Within r²SCAN, Ag2HgGeSe2Te2 (Fmm2) (+1.5% uniaxial strain along [100]) is found to have a maximum distance from Se to its first-shell neighbors of 2.853 angstrom and an average Poisson strain of -0.535 %.
GeF3 (Fm-3m) was studied in GGA-PBEsol, where its enthalpy of formation equals -2.28 eV/atom.
Within r2SCAN+D3(BJ)-ATM, Cs5AuBr4 (I4/mmm) is found to have a min. optical phonon freq. at Γ (imag. as negative) of 11.86 cm^-1, a mean high-frequency relative permittivity of 2.699, a n∞ (orientational average) of 1.643 and a birefringence (ne − no) of -0.019.
Zr2Zn (C2/m) (on the lattice of Zr2Au) was studied in HSE (remark: doubtful), where its density of states N(E) averaged over approximately EF ± 0.4 eV equals 0.674 states/eV per atom.
Within optB86b-vdW, ScPdPtSn (F-43m) is found to have an enthalpy of formation of -0.94 eV/atom.
Within GGA-PBEsol, BePbZn2S4 (I-42m) is found to have a directionally averaged hole effective mass (harmonic mean) of 0.511 m_0, a C11 of 107.9 GPa, a C12 of 60.11 GPa, a C13 of 58.74 GPa and a C33 of 53.19 GPa.
CoNiGe4 (R-3m) (at 2.5 GPa) was studied in DFT-LDA, where its theoretical energy band gap equals 0.00 eV.
Within r²SCAN, ScRhNiIn (Imm2) is found to have a crystal density of 8.420 g cm⁻³, an average nearest-neighbor distance ⟨dNN⟩ of 2.741 angstrom and a mean nearest-neighbour (NN) distance of scandium for a coordination number of 8 of 2.741 angstrom.
Within HSE12, LiCuSc2Se4 (I-42m) (remark: without LO-TO splitting) is found to have a highest Γ-point phonon frequency of 316 cm^-1.
Within HISS+SOC, MgZrZn (P4/nmm) is found to have a density of states N(E) averaged over approximately EF ± 0.2 eV of 0.512 states/eV per atom.
Ti4AlSnC2 (P-6m2) was studied in r2SCAN+SOC, where its volume per atom equals 14.4 Å³/atom.
Within GGA-PBEsol, KLi4NBr2 (R-3m) is found to have a K0 of 31 GPa.
Sn3AsO4F3 (R3) was studied in GGA-PBEsol, where its effective mass of electrons equals 0.99 m_0.
Within PET-OMat-S (machine-learned potential), Hg3S2Se (P31m) is found to have a polycrystalline shear modulus in the Voigt-Reuss-Hill approximation of 15.10 GPa, a Young's modulus E in the Hill approximation of 40.79 GPa, a C11 of 65.69 GPa, a C12 of 37.77 GPa, a C13 of 31.08 GPa and a C33 of 78.33 GPa.
Within HSE, CaPd7 (Fm-3m) is found to have a volume per atom of 15.9 Å³/atom.
Within r²SCAN, Zr3SiO8 (I-42m) (remark: without LO-TO splitting) is found to have a highest Γ-point phonon frequency of 847 cm^-1.
Within BLYP, TiRh2 (Cmmm) (-0.5% biaxial strain in the (001) plane) is found to have a density of states N(E) averaged over approximately EF ± 0.2 eV of 0.753 states/eV per atom, a strain-induced change in total energy of 0.605 meV atom⁻¹ and a direction-averaged in-plane stress σip (positive for tension) of -1.402 GPa.
MgB2C2 (Pnnm) (+5.4% shear strain between [010] and [001]) was studied in r²SCAN, where its average nearest-neighbor distance ⟨dNN⟩ equals 1.710 angstrom, its d_min(C–first shell) equals 1.570 angstrom and its maximum distance from C to its first-shell neighbors equals 1.595 angstrom.
Within r²SCAN, Mg3ZnO4 (Pmmm) (+2.4% biaxial strain in the (001) plane, other dimensions held) is found to have a strain-induced change in total energy of 13.34 meV atom⁻¹ and a direction-averaged in-plane stress σip (positive for tension) of 9.353 GPa.
RuPt2 (P-3m1) was studied in r²SCAN, where its K0 equals 290 GPa.
Within DFT-LDA, wurtzite GaAs (-3% biaxial strain in the (11-20) plane) is found to have a strain-induced change in total energy of 20.31 meV atom⁻¹ and a direction-averaged in-plane stress σip (positive for tension) of -4.986 GPa.
Within optB88-vdW, Sn3SiGe4 (R3m) is found to have a density of states N(E) averaged over approximately EF ± 0.2 eV of 0.127 states/eV per atom.
MnAgF6 (R-3) (on the lattice of ReAgF6) was studied in OFR2, where its density of states N(E) averaged over approximately EF ± 0.2 eV equals 0.740 states/eV per atom, its electron spin polarization in an energy window around EF equals 99.40 % and its maximum atom-resolved spin moment equals 2.443 μ_B.
Within optPBE-vdW, Ta2WTi2C5 (P3m1) is found to have a volume per atom of 11.2 Å³/atom.
Within GGA-PBEsol, Ta4CoP (I422) is found to have a volume per atom of 15.1 Å³/atom.
Within LAK, Zr2S3Te (P3m1) (+1% biaxial strain in the (0001) plane) is found to have a density of states N(E) averaged over approximately EF ± 0.2 eV of 0.187 states/eV per atom.
Within PET-OMat-S (machine-learned potential), V6RuCo (Pm-3) (remark: without LO-TO splitting) is found to have a highest Γ-point phonon frequency of 348 cm^-1.
Within r²SCAN, K3RbGe2As4 (Cm) (+2% uniaxial strain along [100]) is found to have a unit cell dimension a of 15.57 angstrom, a cell length b of 6.573 angstrom, a cell length c of 7.108 angstrom, a crystal density of 3.361 g cm⁻³, an average nearest-neighbor distance ⟨dNN⟩ of 2.867 angstrom and a d_min(Rb–first shell) of 3.509 angstrom.
Cs2TlCl3 (Immm) was studied in r²SCAN (remark: without LO-TO splitting), where its highest Γ-point phonon frequency equals 129 cm^-1.
MgZrRuAu (P4mm) was studied in r²SCAN, where its crystal density equals 9.772 g cm⁻³, its average nearest-neighbor distance ⟨dNN⟩ equals 2.762 angstrom, its unit cell dimension a equals 3.273 angstrom, its cell length c equals 6.559 angstrom and its mean bond length between the Au site and its 14 nearest neighbours equals 3.064 angstrom.
NbMoV4 (I-4m2) was studied in r2SCAN+SOC, where its density of states N(E) averaged over approximately EF ± 0.4 eV equals 0.771 states/eV per atom and its NbV2–MoV2 mixing energy (Fd-3m endmembers as reference) equals -32.20 meV atom⁻¹.
CrN (P-62m) was studied in optB88-vdW, where its net magnetic moment μ equals 0.49 Bohr magnetons per atom.